Computed values

MgGe₂Bi₂ (space group P3) was studied in r²SCAN+rVV10, where its volume per atom equals 28 A^3/atom.
The (011) surface of Rb3AsTeS3 (space group Pnma) was studied in DFT-r2SCAN, where its surface energy per unit area equals 0.1 J m-2.